Relaxed structures from a DFT study of interstitial C at the C core of the Frank partial of vacancy type in SiC (P63mc)

They can include metastable forms and reference structures, such as a clean host or a free molecule. Learned potentials proposed many of the starting structures, and made any amorphous part.

The defect in the dipole's cell (C361Si360), relaxed in r2SCAN:
721
Lattice="15.9459 -19.0004 0.0069 16.0182 19.0004 0.1043 0 0 12.3107" pbc="T T T"
Si 21.262 -10.866 0.047
Si 19.475 -8.424 0.047
C 14.204 -6.493 0.035
C 21.254 -8.982 0.051
C 19.485 -6.538 0.063
Si 15.988 -5.929 0.055
Si 21.24 -5.858 0.068
C 16.04 -4.06 0.083
C 21.258 -3.994 0.085
Si 17.802 -3.435 0.094
Si 12.57 -3.35 0.067
C 17.884 -1.564 0.13
C 12.735 -1.525 0.129
Si 16.144 -0.937 0.132
Si 21.363 -0.912 0.139
C 8.968 2.882 0.096
C 14.288 3.405 0.131
C 19.489 3.419 0.139
Si 10.725 3.746 0.119
Si 21.245 3.986 0.136
Si 16.027 4.053 0.129
C 10.683 5.606 0.096
Si 7.113 5.763 0.064
C 21.272 5.845 0.1
C 16.006 5.927 0.108
Si 12.453 6.373 0.1
Si 17.767 6.567 0.105
C 7.125 7.668 0.061
C 12.467 8.253 0.085
C 17.767 8.46 0.086
Si 10.66 8.684 0.077
Si 15.991 9.076 0.084
Si 11.035 -0.885 0.159
C 11.031 0.908 0.188
C 16.128 0.928 0.162
Si 14.39 1.544 0.163
Si 19.539 1.55 0.201
C 7.435 -1.138 0.29
C 21.275 0.916 0.288
Si 9.179 1.038 0.255
C 25.26 0.46 1.346
C 8.059 -3.552 1.445
C 16.773 -16.745 1.5
C 18.609 -14.181 1.543
C 13.229 -14.04 1.511
Si 15.026 -13.485 1.528
C 15.041 -11.568 1.549
C 9.731 -11.111 1.518
Si 13.286 -10.827 1.538
C 7.95 -8.411 1.502
Si 11.52 -8.163 1.533
C 11.532 -6.284 1.543
C 6.165 -5.724 1.49
Si 8.004 -5.37 1.488
C 2.633 -2.9 1.472
Si 4.468 -2.308 1.464
Si 24.232 -1.103 1.535
C 4.443 -0.338 1.516
Si 0.775 0.33 1.461
Si 27.184 0.53 1.486
Si 2.65 2.896 1.512
Si 20.391 -13.478 1.562
C 20.394 -11.559 1.578
Si 18.602 -10.979 1.568
C 18.598 -9.084 1.581
C 13.271 -8.937 1.55
C 23.927 -8.739 1.598
Si 16.83 -8.451 1.573
Si 22.121 -8.295 1.594
C 16.849 -6.564 1.592
C 22.122 -6.429 1.605
Si 18.614 -5.931 1.604
Si 13.349 -5.841 1.575
Si 23.87 -5.706 1.597
C 18.653 -4.06 1.628
C 13.411 -3.992 1.609
C 23.849 -3.886 1.593
Si 15.193 -3.42 1.626
Si 20.402 -3.401 1.631
Si 9.851 -3.071 1.568
Si 25.502 -2.975 1.59
C 29.112 -2.933 1.572
C 30.885 -0.304 1.557
C 6.299 2.395 1.578
C 27.362 2.518 1.571
Si 29.182 3.026 1.59
Si 8.023 3.325 1.635
Si 23.874 3.795 1.575
C 8.02 5.232 1.616
C 23.93 5.64 1.588
C 13.364 5.836 1.643
C 18.637 5.928 1.647
Si 25.751 5.995 1.604
Si 9.771 6.1 1.631
Si 15.12 6.532 1.643
Si 20.411 6.501 1.637
C 9.795 7.985 1.617
Si 7.981 8.384 1.601
C 15.121 8.42 1.626
C 20.415 8.382 1.62
Si 23.993 8.705 1.608
Si 13.328 8.94 1.621
Si 18.653 9.069 1.624
C 13.321 10.84 1.604
C 18.64 10.966 1.612
Si 11.513 11.3 1.598
Si 22.196 11.38 1.608
Si 16.859 11.631 1.606
C 11.5 13.215 1.587
C 16.843 13.555 1.592
Si 13.221 14.088 1.583
Si 18.641 14.17 1.589
Si 14.973 16.756 1.567
C 15.29 -1.556 1.668
C 20.497 -1.541 1.671
C 10.038 -1.229 1.706
Si 13.562 -0.925 1.679
Si 18.738 -0.936 1.674
C 7.486 -0.781 1.737
C 13.555 0.92 1.702
C 18.697 0.928 1.729
Si 11.803 1.492 1.728
Si 16.959 1.56 1.701
C 11.664 3.312 1.668
C 16.892 3.436 1.671
C 22.089 3.357 1.68
Si 13.399 3.982 1.665
Si 18.638 4.053 1.673
C 8.868 -0.122 1.839
Si 22.168 1.513 1.866
Si 6.123 0.478 2.027
Si 7.229 -2.588 2.81
Si 24.478 1.272 2.831
C 14.033 -16.691 3.023
Si 15.862 -16.092 3.041
C 8.859 -6.021 3.04
Si 5.325 -4.958 3.018
C 5.367 -2.991 2.992
C 1.654 -0.321 3.011
C 28.056 -0.271 3.05
Si 3.459 0.314 3.029
C 15.907 -14.167 3.065
Si 17.703 -13.541 3.083
Si 12.379 -13.303 3.053
C 17.714 -11.623 3.102
C 12.384 -11.392 3.073
Si 15.94 -10.964 3.092
Si 21.259 -10.864 3.126
Si 10.639 -10.585 3.061
C 15.938 -9.071 3.106
C 21.253 -8.98 3.129
C 10.611 -8.701 3.069
Si 14.181 -8.369 3.095
Si 19.474 -8.423 3.125
Si 24.801 -8.035 3.138
Si 8.859 -7.895 3.051
C 14.204 -6.493 3.113
C 19.485 -6.538 3.141
C 24.804 -6.165 3.135
Si 15.988 -5.928 3.132
Si 21.24 -5.859 3.146
Si 10.677 -5.601 3.085
Si 26.525 -5.267 3.133
C 10.73 -3.739 3.118
Si 22.997 -3.313 3.131
C 26.497 -3.338 3.127
Si 28.159 -2.334 3.106
C 23.161 -1.417 3.105
Si 29.951 0.356 3.093
C 3.552 2.265 3.059
Si 5.35 3.027 3.1
C 24.694 3.089 3.094
Si 26.54 3.32 3.118
C 5.35 4.948 3.109
C 26.598 5.241 3.141
Si 7.107 5.772 3.145
Si 23.071 6.32 3.138
C 7.122 7.673 3.14
C 23.074 8.192 3.147
C 10.665 10.565 3.138
C 15.975 10.979 3.146
Si 14.175 11.551 3.14
Si 19.541 11.581 3.145
C 14.148 13.492 3.125
C 19.535 13.506 3.13
Si 15.928 14.186 3.126
C 15.896 16.115 3.112
Si 17.715 16.75 3.111
C 16.04 -4.059 3.161
C 21.259 -3.994 3.162
Si 12.564 -3.351 3.152
Si 17.802 -3.435 3.171
C 17.882 -1.563 3.207
C 12.709 -1.524 3.223
Si 10.997 -0.892 3.248
Si 16.141 -0.936 3.208
Si 21.364 -0.912 3.216
C 16.122 0.929 3.235
Si 14.382 1.545 3.233
C 8.958 2.844 3.185
C 14.288 3.406 3.205
C 19.49 3.42 3.216
Si 10.715 3.734 3.2
Si 21.246 3.986 3.214
Si 16.027 4.053 3.205
C 10.678 5.598 3.175
C 21.272 5.845 3.179
C 16.005 5.927 3.185
Si 12.45 6.37 3.178
Si 17.766 6.567 3.183
C 12.466 8.25 3.163
C 17.766 8.459 3.165
Si 10.659 8.683 3.154
Si 21.319 8.943 3.158
Si 15.99 9.075 3.162
C 21.302 10.829 3.151
C 11.014 0.9 3.286
Si 19.542 1.55 3.277
C 21.278 0.916 3.365
Si 9.179 0.971 3.36
Si 6.07 0.46 4.395
C 25.26 0.46 4.424
Si 7.984 -5.243 4.531
C 8.014 -3.327 4.452
C 2.622 -2.899 4.543
Si 4.446 -2.283 4.535
C 16.759 -16.745 4.584
C 18.601 -14.176 4.626
C 13.229 -14.04 4.59
Si 15.025 -13.485 4.606
C 15.04 -11.568 4.627
C 9.729 -11.109 4.597
Si 18.599 -10.976 4.648
Si 13.285 -10.827 4.616
C 13.271 -8.937 4.628
C 7.944 -8.41 4.585
Si 11.521 -8.16 4.613
C 11.535 -6.281 4.625
C 6.175 -5.681 4.562
Si 9.832 -3.027 4.648
Si 24.233 -1.103 4.613
C 4.338 -0.335 4.569
C 30.869 -0.306 4.644
Si 0.746 0.329 4.555
Si 27.183 0.529 4.566
C 6.267 2.426 4.648
C 27.361 2.518 4.649
Si 2.634 2.901 4.598
Si 14.966 16.754 4.649
Si 20.381 -13.466 4.654
C 20.391 -11.551 4.663
C 18.597 -9.081 4.659
C 23.926 -8.738 4.676
Si 16.83 -8.45 4.651
Si 22.12 -8.293 4.672
C 16.85 -6.563 4.669
C 22.122 -6.428 4.682
Si 18.615 -5.931 4.681
Si 13.35 -5.839 4.654
Si 23.87 -5.706 4.674
C 18.654 -4.06 4.704
C 13.413 -3.991 4.689
C 23.849 -3.886 4.671
Si 15.193 -3.42 4.703
Si 20.403 -3.401 4.708
Si 25.503 -2.975 4.668
C 29.108 -2.935 4.651
C 15.289 -1.555 4.744
C 20.499 -1.542 4.747
Si 18.741 -0.936 4.749
Si 29.181 3.025 4.669
Si 8.012 3.322 4.706
C 11.67 3.314 4.741
C 16.894 3.437 4.746
Si 23.874 3.795 4.653
Si 13.403 3.985 4.739
Si 18.639 4.053 4.75
C 8.017 5.232 4.691
C 23.93 5.64 4.666
C 13.366 5.837 4.72
C 18.637 5.928 4.725
Si 25.751 5.996 4.683
Si 9.769 6.1 4.707
Si 15.121 6.534 4.72
Si 20.412 6.503 4.716
C 9.794 7.985 4.695
Si 7.98 8.386 4.679
C 15.121 8.42 4.704
C 20.414 8.384 4.7
Si 23.99 8.707 4.69
Si 13.328 8.939 4.698
Si 18.654 9.074 4.7
C 13.32 10.84 4.682
C 18.643 10.975 4.686
Si 11.512 11.299 4.676
Si 22.206 11.404 4.683
Si 16.859 11.632 4.682
C 11.498 13.214 4.666
C 16.843 13.555 4.667
Si 13.219 14.087 4.661
Si 18.64 14.176 4.664
C 9.952 -1.193 4.813
Si 13.561 -0.921 4.755
C 13.56 0.922 4.776
C 18.7 0.928 4.803
Si 11.812 1.496 4.803
Si 16.962 1.562 4.772
C 22.089 3.357 4.758
Si 22.168 1.513 4.944
C 8.733 -0.077 4.992
C 7.253 -0.534 5.489
Si 7.173 -2.483 5.921
Si 24.477 1.272 5.909
C 14.03 -16.691 6.105
Si 15.858 -16.092 6.125
C 15.903 -14.166 6.146
Si 12.378 -13.3 6.131
Si 10.635 -10.577 6.138
C 10.603 -8.687 6.144
Si 8.85 -7.86 6.116
C 8.841 -5.956 6.092
Si 5.32 -4.942 6.093
C 5.347 -2.989 6.062
C 1.665 -0.317 6.097
C 28.054 -0.272 6.132
Si 3.482 0.324 6.099
C 3.549 2.266 6.136
Si 17.699 -13.539 6.165
C 17.712 -11.622 6.182
C 12.382 -11.388 6.151
Si 15.938 -10.963 6.171
Si 21.259 -10.86 6.206
C 15.938 -9.07 6.184
C 21.254 -8.977 6.208
Si 14.182 -8.369 6.173
Si 19.473 -8.421 6.203
Si 24.801 -8.034 6.216
C 14.207 -6.493 6.19
C 19.485 -6.537 6.219
C 24.804 -6.164 6.213
Si 15.989 -5.929 6.209
Si 21.24 -5.858 6.224
Si 10.672 -5.581 6.156
Si 26.525 -5.266 6.211
C 16.043 -4.06 6.236
C 21.259 -3.994 6.24
C 10.722 -3.717 6.188
Si 17.805 -3.435 6.247
Si 12.561 -3.343 6.226
Si 22.997 -3.313 6.209
C 26.496 -3.337 6.206
Si 28.159 -2.334 6.186
C 23.161 -1.417 6.183
Si 29.947 0.356 6.179
Si 5.354 2.998 6.168
C 24.694 3.089 6.172
Si 26.54 3.321 6.197
C 5.35 4.936 6.19
C 26.598 5.242 6.219
C 10.682 5.604 6.25
Si 7.104 5.769 6.221
Si 23.07 6.321 6.216
C 7.121 7.672 6.217
C 23.072 8.192 6.225
C 12.466 8.253 6.24
C 17.767 8.462 6.241
Si 10.659 8.684 6.231
Si 21.32 8.951 6.233
Si 15.991 9.077 6.239
C 10.664 10.566 6.216
C 21.305 10.843 6.224
C 15.976 10.981 6.224
Si 14.176 11.552 6.218
Si 19.541 11.587 6.221
C 14.149 13.493 6.203
C 19.535 13.51 6.206
Si 15.93 14.188 6.203
C 15.9 16.117 6.19
Si 17.72 16.755 6.191
C 17.888 -1.564 6.281
C 12.703 -1.516 6.293
Si 10.99 -0.876 6.322
Si 16.15 -0.936 6.28
Si 21.364 -0.912 6.293
C 16.135 0.929 6.306
Si 14.4 1.549 6.301
C 8.974 2.864 6.252
C 14.294 3.409 6.279
C 19.49 3.42 6.294
Si 10.727 3.743 6.271
Si 21.245 3.986 6.292
Si 16.031 4.056 6.281
C 21.272 5.845 6.256
C 16.008 5.929 6.262
Si 12.454 6.373 6.255
Si 17.768 6.569 6.259
C 11.036 0.914 6.365
C 21.276 0.916 6.442
Si 9.21 1.013 6.439
Si 19.54 1.55 6.354
Si 6.309 0.284 7.386
C 8.006 -3.299 7.536
C 25.259 0.461 7.503
C 6.173 -5.672 7.638
Si 7.978 -5.219 7.608
C 2.634 -2.895 7.622
Si 4.463 -2.293 7.604
C 4.471 -0.337 7.572
Si 0.77 0.33 7.638
Si 27.182 0.53 7.646
C 16.765 -16.744 7.664
C 18.602 -14.178 7.704
C 13.228 -14.038 7.668
Si 15.024 -13.484 7.686
Si 20.382 -13.466 7.725
C 15.039 -11.567 7.705
C 20.39 -11.551 7.739
C 9.728 -11.106 7.673
Si 18.599 -10.975 7.726
Si 13.284 -10.825 7.694
C 18.597 -9.081 7.737
C 13.269 -8.935 7.705
C 7.945 -8.398 7.652
Si 16.83 -8.449 7.729
Si 11.519 -8.156 7.686
C 16.85 -6.563 7.747
C 11.532 -6.277 7.693
Si 13.35 -5.839 7.727
C 23.849 -3.886 7.749
Si 9.832 -3.015 7.724
Si 25.502 -2.974 7.747
C 29.112 -2.933 7.73
Si 24.232 -1.103 7.691
C 30.882 -0.304 7.728
C 6.322 2.339 7.663
C 27.361 2.518 7.728
Si 2.639 2.899 7.672
Si 29.18 3.026 7.749
Si 23.874 3.795 7.73
C 23.93 5.64 7.743
C 11.5 13.216 7.744
C 16.847 13.558 7.744
Si 13.221 14.089 7.739
Si 18.646 14.178 7.743
Si 14.973 16.756 7.729
C 23.927 -8.737 7.754
Si 22.121 -8.293 7.751
C 22.122 -6.427 7.761
Si 18.615 -5.931 7.759
Si 23.87 -5.705 7.753
C 18.655 -4.06 7.782
C 13.414 -3.991 7.758
Si 15.197 -3.42 7.777
Si 20.403 -3.401 7.786
C 15.304 -1.557 7.813
C 20.499 -1.541 7.825
Si 13.582 -0.919 7.819
Si 18.741 -0.936 7.827
C 13.596 0.924 7.841
Si 8.03 3.324 7.768
C 11.683 3.324 7.813
C 16.893 3.437 7.824
C 22.089 3.357 7.835
Si 13.413 3.991 7.815
Si 18.639 4.053 7.828
C 8.021 5.232 7.765
C 13.371 5.842 7.796
C 18.638 5.929 7.802
Si 25.75 5.997 7.76
Si 9.773 6.102 7.783
Si 15.124 6.536 7.797
Si 20.412 6.504 7.792
C 9.795 7.986 7.772
Si 7.981 8.386 7.756
C 15.123 8.423 7.781
C 20.415 8.386 7.774
Si 23.992 8.714 7.761
Si 13.329 8.941 7.776
Si 18.654 9.076 7.776
C 13.321 10.842 7.759
C 18.644 10.976 7.763
Si 11.513 11.3 7.753
Si 22.207 11.412 7.759
Si 16.861 11.634 7.759
C 9.976 -1.182 7.891
C 18.699 0.927 7.882
Si 11.865 1.51 7.861
Si 16.961 1.561 7.851
Si 22.166 1.513 8.022
C 8.784 -0.069 8.079
C 7.32 -0.527 8.698
Si 7.198 -2.495 9.048
Si 24.476 1.273 8.987
C 5.366 -2.992 9.144
C 14.034 -16.69 9.183
Si 15.864 -16.091 9.203
C 15.906 -14.166 9.224
Si 17.703 -13.542 9.242
Si 12.377 -13.3 9.208
C 12.382 -11.388 9.228
Si 15.939 -10.964 9.249
Si 10.636 -10.578 9.214
C 10.605 -8.69 9.219
Si 14.182 -8.369 9.25
Si 8.853 -7.868 9.187
C 8.847 -5.972 9.157
Si 10.676 -5.587 9.227
Si 5.327 -4.948 9.175
C 1.736 -0.315 9.166
C 28.057 -0.27 9.21
Si 3.592 0.324 9.158
C 3.579 2.26 9.201
Si 5.375 2.979 9.201
C 24.694 3.09 9.249
C 5.364 4.921 9.242
C 17.713 -11.624 9.26
Si 21.26 -10.863 9.282
C 15.938 -9.07 9.261
C 21.254 -8.98 9.286
Si 19.474 -8.422 9.281
Si 24.802 -8.034 9.294
C 14.205 -6.493 9.266
C 19.485 -6.537 9.297
C 24.804 -6.164 9.291
Si 15.989 -5.929 9.287
Si 21.24 -5.858 9.302
Si 26.526 -5.266 9.289
C 16.042 -4.06 9.314
C 21.258 -3.994 9.319
C 10.729 -3.725 9.256
Si 17.804 -3.435 9.325
Si 12.571 -3.348 9.297
Si 22.996 -3.313 9.287
C 26.498 -3.337 9.284
Si 28.162 -2.332 9.263
C 23.16 -1.417 9.261
Si 29.956 0.357 9.256
C 8.996 2.881 9.324
Si 26.539 3.321 9.274
Si 10.745 3.754 9.347
C 26.598 5.242 9.296
C 10.688 5.609 9.327
Si 7.109 5.77 9.292
C 21.272 5.845 9.333
C 16.007 5.928 9.34
Si 23.071 6.322 9.292
Si 12.458 6.376 9.332
Si 17.767 6.568 9.337
C 7.123 7.672 9.292
C 23.073 8.194 9.297
C 12.468 8.254 9.318
C 17.766 8.46 9.317
Si 10.66 8.685 9.309
Si 21.32 8.949 9.308
Si 15.991 9.078 9.317
C 10.665 10.566 9.294
C 21.305 10.839 9.297
C 15.976 10.982 9.301
Si 14.177 11.553 9.295
Si 19.542 11.585 9.299
C 14.153 13.496 9.28
C 19.539 13.51 9.285
Si 15.935 14.192 9.281
C 15.914 16.122 9.269
Si 17.744 16.758 9.272
C 17.887 -1.564 9.36
C 12.75 -1.526 9.355
Si 11.061 -0.877 9.371
Si 16.149 -0.937 9.359
Si 21.363 -0.912 9.372
C 11.127 0.916 9.407
C 16.133 0.928 9.389
Si 14.398 1.547 9.387
Si 19.538 1.55 9.434
C 14.291 3.408 9.36
C 19.489 3.42 9.372
Si 21.245 3.986 9.369
Si 16.03 4.054 9.361
C 21.275 0.916 9.521
Si 9.337 1.064 9.456
Si 6.4 0.444 10.498
C 8.029 -3.375 10.617
C 25.259 0.461 10.58
C 16.781 -16.745 10.737
C 13.228 -14.038 10.745
C 9.73 -11.109 10.75
C 7.947 -8.409 10.726
C 6.174 -5.697 10.717
Si 7.992 -5.275 10.679
C 2.656 -2.889 10.706
Si 4.508 -2.31 10.699
C 4.578 -0.327 10.689
Si 0.802 0.331 10.706
Si 27.183 0.53 10.721
C 6.319 2.399 10.722
Si 2.66 2.892 10.747
C 18.612 -14.185 10.778
Si 15.025 -13.484 10.762
Si 20.397 -13.49 10.799
C 15.04 -11.567 10.782
C 20.397 -11.566 10.814
Si 18.604 -10.982 10.803
Si 13.285 -10.826 10.771
C 18.599 -9.085 10.814
C 13.271 -8.936 10.782
C 23.927 -8.739 10.831
Si 16.831 -8.451 10.806
Si 22.121 -8.294 10.828
Si 11.52 -8.16 10.763
C 16.849 -6.564 10.825
C 22.122 -6.428 10.838
C 11.533 -6.281 10.769
Si 18.614 -5.931 10.837
Si 13.35 -5.84 10.805
Si 23.87 -5.705 10.83
C 13.415 -3.993 10.837
C 23.849 -3.886 10.827
Si 9.85 -3.036 10.797
Si 25.502 -2.974 10.824
C 29.116 -2.931 10.806
Si 24.232 -1.103 10.769
C 30.899 -0.302 10.797
C 27.361 2.519 10.805
Si 29.181 3.027 10.825
Si 8.037 3.339 10.844
Si 23.873 3.796 10.808
C 8.025 5.239 10.838
C 23.929 5.64 10.82
Si 25.75 5.996 10.837
C 9.796 7.987 10.849
Si 7.982 8.384 10.834
C 20.415 8.382 10.849
Si 23.992 8.707 10.837
C 13.322 10.842 10.837
C 18.641 10.968 10.836
Si 11.514 11.301 10.831
Si 22.205 11.395 10.836
Si 16.861 11.634 10.836
C 11.501 13.216 10.821
C 16.849 13.56 10.821
Si 13.223 14.09 10.816
Si 18.649 14.176 10.823
Si 14.98 16.759 10.804
C 18.653 -4.06 10.861
Si 15.197 -3.421 10.856
Si 20.402 -3.401 10.865
C 15.304 -1.558 10.896
C 20.497 -1.541 10.904
C 10.063 -1.207 10.908
Si 13.582 -0.923 10.905
Si 18.739 -0.936 10.907
C 9.006 -0.088 10.919
C 13.585 0.921 10.935
Si 16.959 1.56 10.934
C 11.675 3.318 10.9
C 16.891 3.436 10.904
C 22.088 3.357 10.913
Si 13.408 3.987 10.898
Si 18.637 4.053 10.906
C 13.369 5.839 10.876
C 18.637 5.928 10.88
Si 9.775 6.104 10.861
Si 15.123 6.535 10.876
Si 20.411 6.502 10.869
C 15.123 8.422 10.858
Si 13.329 8.942 10.854
Si 18.653 9.071 10.852
C 18.697 0.927 10.962
Si 11.846 1.501 10.961
Si 22.166 1.513 11.099
C 7.737 -0.1 11.666
Si 24.476 1.273 12.064
C 8.855 -6.009 12.24
C 5.335 -3.092 12.239
Si 7.221 -2.863 12.218
C 1.741 -0.315 12.239
C 14.036 -16.69 12.256
Si 15.867 -16.092 12.274
C 15.908 -14.167 12.298
Si 17.705 -13.543 12.315
Si 12.378 -13.302 12.286
C 17.714 -11.626 12.335
C 12.384 -11.391 12.306
Si 15.94 -10.965 12.325
Si 10.639 -10.584 12.292
C 15.938 -9.071 12.339
C 10.61 -8.699 12.297
Si 14.182 -8.369 12.328
Si 8.859 -7.89 12.265
Si 10.676 -5.6 12.307
Si 5.294 -5.012 12.259
C 10.734 -3.737 12.335
Si 28.162 -2.332 12.339
C 23.16 -1.417 12.338
C 28.059 -0.27 12.283
Si 3.608 0.328 12.254
Si 29.957 0.357 12.325
C 3.588 2.258 12.285
Si 5.392 2.95 12.31
C 24.694 3.09 12.327
C 5.373 4.905 12.334
C 15.913 16.122 12.345
Si 17.743 16.758 12.345
Si 24.802 -8.035 12.371
C 24.805 -6.165 12.368
Si 26.526 -5.266 12.366
Si 22.996 -3.313 12.364
C 26.498 -3.337 12.36
Si 26.539 3.321 12.351
C 26.598 5.241 12.374
Si 23.071 6.32 12.37
C 23.075 8.192 12.376
Si 21.319 8.941 12.386
C 10.665 10.566 12.371
C 21.301 10.827 12.375
C 15.977 10.981 12.378
Si 14.177 11.553 12.373
Si 19.531 11.566 12.377
C 14.153 13.496 12.358
C 19.514 13.476 12.364
Si 15.936 14.191 12.359
